Computed values

Q: What does PBEsol ΔSCF on r2SCAN+rVV10 geometries give for a surface Al atom (bonded to 4 O, and to Cl of the adsorbate; 1.0 Å below the adsorbate-free surface's top heavy atom) beside reacted AlMe2Cl (split into C2H6Al (on Al and O) and Cl (on Al)) on clean amorphous Al₂O₃ (adsorbate coverage of 0.90 per nm²) (remark: its lab check passed, but had no case like this; one small patch, and a learned potential made the glass; other products may be lower)?
A: The Al 2p3/2 relative binding energy (substrate line set to zero) is 0.36 eV.